- orthorhombic Tl2CaO4 (Cmcm, No. 63): TPSSh calculated largest gap near EF 0.706 eV, calculated ε(lowest unoccupied) − ε(highest occupied) 0.706 eV